MgMn$_4$P$_2$ (magnesium manganese phosphide) (Cmmm); r2SCAN; ε″ (interband, 0.5 eV): 21; ε″ (interband, 0.75 eV): 37; ε″ (interband, 1 eV): 23; ε″ (interband, 1.25 eV): 26; ε″ (interband, 1.5 eV): 22; ε″ (interband, 2 eV): 20
Sr$_2$Rh$_3$Ge (strontium rhodium germanide) (R$\bar{3}$m); r2SCAN; ε″ (interband, 3 eV): 8.5; ε″ (interband, 5 eV): 6.5